{"formula": "freestanding Hf0.5Zr0.5O2 membrane with (101) faces and 7 cation layers, derived from the monoclinic P21/c polymorph", "case": "Hf and Zr in alternate planes, bare", "xc": "one-shot HSE06 on r2SCAN+rVV10 orbitals and geometries", "remark": "not checked against measurements; the k-mesh can miss a band edge", "bulk-referenced electron affinity (average of the two surfaces) [eV]": 1.57}